Calculated properties

## Hf3ZrC2N2 in C2/m, +2.4% biaxial strain in the (001) plane
PBE results
calculated bandgap energy: 0.00 eV

## ordered GaTe0.5Se0.5 in R3m
r2SCAN+D3(BJ) results
ΔEf: -0.53 eV atom⁻¹

## ordered Hf0.25Zr0.75N in R-3m
PET-OMat-S (machine-learned potential) results
ΔEf: -1.82 eV atom⁻¹

## SrBiCuS3 in Cmcm
PBEsol results
calculated bandgap energy: 1.57 eV

## InVN2Cl2 in Cm, -3% biaxial strain in the (100) plane, other dimensions held
PBE+rVV10L results
calculated bandgap energy: 1.29 eV

## SbBP2 in P3m1
PBE+D3(BJ) results
D_calc: 4.864 g/cc
mean nearest-neighbor separation: 2.229 Å
cell length a: 3.404 Å
cell length c: 19.85 Å
average distance from the Sb site to its first coordination shell: 2.822 Å

## Li2HgSi2O6 in R-3
LDA results
remark: doubtful: it includes the strain energy of another functional's geometry
ΔEf: -2.10 eV atom⁻¹

## CuPt-ordered InGaP2 in R3m, at 0.5 GPa
PBEsol results
average volume per atom: 22.6 Å³/atom